First-principles data

Y4In2O in P21/m / MACE-MPA-0 (machine-learned potential) / lowest optical phonon frequency at Γ (imaginary shown as negative): 43.77 cm⁻¹
Ti3Pt3Ge2Si in Imm2 / SevenNet-l3i5 (machine-learned potential) / lowest optical phonon frequency at Γ (imaginary shown as negative): 76.18 cm⁻¹
Zr2Ru6C in Fm-3m / PET-MAD-S 1.6 (machine-learned potential) / lowest optical phonon frequency at Γ (imaginary shown as negative): 87.97 cm⁻¹
scandia in R3m / DFT-PBEsol / lowest optical phonon frequency at Γ (imaginary shown as negative): 137.3 cm⁻¹ / relative permittivity εr (electronic contribution, averaged over directions): 4.726 / polarization-averaged long-wavelength refractive index: 2.174 / birefringence n∥ − n⊥ relative to the optic axis: -0.062; vs measured: Sc2O3 (Ia-3): electronic permittivity = 3.96 (square of refractive index); Sc2O3 (phase not stated): refractive index = 1.994 (at 589 nm, only one index listed)
NbSBr2 in C2 / MACE-MPA-0+D3(BJ) (machine-learned potential) / lowest optical phonon frequency at Γ (imaginary shown as negative): 68.74 cm⁻¹
Ru2CuAl in P4/mmm / DFT-PBEsol / lowest optical phonon frequency at Γ (imaginary shown as negative): 46.11 cm⁻¹
Cr3Fe in Pm-3n / MEAM (force field) / lowest optical phonon frequency at Γ (imaginary shown as negative): 132.4 cm⁻¹
U2Fe3Al in P63/mmc / DFT-PBEsol (remark: doubtful) / lowest optical phonon frequency at Γ (imaginary shown as negative): -65.85 cm⁻¹
C7H7ClO4 in P-1, at 0.5 GPa / PET-MAD-S 1.6+D3(BJ) (machine-learned potential) / lowest optical phonon frequency at Γ (imaginary shown as negative): 44.18 cm⁻¹
rhombohedral arsenic / PBEsol+D3(BJ) / lowest optical phonon frequency at Γ (imaginary shown as negative): 154.0 cm⁻¹
NbFeAs in P-62m / DFT-PBEsol (remark: not the ground state) / lowest optical phonon frequency at Γ (imaginary shown as negative): 84.12 cm⁻¹
Nb2Au3 in I4/mmm / PET-MAD-S 1.6 (machine-learned potential) / lowest optical phonon frequency at Γ (imaginary shown as negative): 57.21 cm⁻¹
BaHSI in P63mc / DFT-PBEsol / lowest optical phonon frequency at Γ (imaginary shown as negative): 28.82 cm⁻¹ / relative permittivity εr (electronic contribution, averaged over directions): 3.641 / polarization-averaged long-wavelength refractive index: 1.908 / birefringence n∥ − n⊥ relative to the optic axis: -0.048
Hf2Ir2Co2InPb in P-4m2 / PET-OMat-S (machine-learned potential) / lowest optical phonon frequency at Γ (imaginary shown as negative): 67.52 cm⁻¹
UAl3 in Pm-3m, +1.5% uniaxial strain along [001] / SevenNet-0 (machine-learned potential) (remark: not the ground state) / lowest optical phonon frequency at Γ (imaginary shown as negative): 119.3 cm⁻¹
IrNi2Si6 in I4/mmm / MACE-MPA-0 (machine-learned potential) / lowest optical phonon frequency at Γ (imaginary shown as negative): 86.07 cm⁻¹